First-principles data

formula & system & functional & remark & result \\
\hline
pair of neutral Kr and Au atoms in vacuum & lowest-energy state found, with respect to the isolated atoms & scalar-relativistic r²SCAN & not checked against measurements & interaction energy (2.4 Å apart) 0.414 eV; interaction energy (2.6 Å apart) 0.124 eV; interaction energy (2.8 Å apart) 0.008 eV; interaction energy (3 Å apart) -0.038 eV \\
gaseous TiMe & name: methyltitanium & CCSD(T)//ωB97X-D3(BJ) & not checked against measurements & vertical ionization energy 6.40 eV; adiabatic ionization energy 6.38 eV; vertical electron affinity 0.86 eV; adiabatic electron affinity 0.90 eV; anion vertical detachment energy 0.90 eV \\